Calculated properties

| Compound | Method | Remark | Migration energy of the Ta–vacancy pair on Mo sites along [001] [eV] | Migration energy of the Ta–vacancy pair on Mo sites along [12̄0] [eV] | E_m(Ta_i) along [12̄0], interstitial or interstitialcy [eV] |
|---|---|---|---|---|---|
| diffusion of Ta atoms along the Σ5 (210) symmetric tilt grain boundary ([001] tilt axis) in bcc Mo | DFT (PBEsol) | the same calculation in r2SCAN missed its lab check; may depend on the cell's width | 2.14 | 3.29 | 2.49 |